formula; symmetry; case; functional; remark; result; experiment
K3H2F; Immm; under an applied pressure of 1.5 GPa; HSE06; -; volume 20 Å³/atom; -
WMoTa10; C2/m; -; HSEsol+SOC; -; calculated band gap 0.0 eV; -
MoRbSeO6; P312; -; MACE-MPA-0 (machine-learned potential); without LO-TO splitting; top optical phonon 635 cm-1; -
zinc diphosphide; I4122; -; evGW0@r2SCAN; -; calculated band gap 1.7 eV; ZnP2 (β): band gap = 1.6 eV (single crystal, direct, forbidden transition, E perpendicular to c, optical absorption)
R-Nb2O5; C2/m; -2% uniaxial strain along [001]; HSE06; -; lowest optical phonon at the zone centre (negative if imaginary) 123.4 cm⁻¹; -
Ag5Ti; P-62m; cell parameters taken from ScAg5; WC; -; density of states within about 0.2 eV of the Fermi level 0.847 states/eV per atom; -
Al5GaN3As3; P3m1; -; r2SCAN+SOC; -; density of states within about 0.4 eV of the Fermi level 0.070 states/eV per atom; -
Ge2STe; R3m; at 2 GPa; LDA; -; lowest optical phonon at the zone centre (negative if imaginary) -40.10 cm⁻¹; -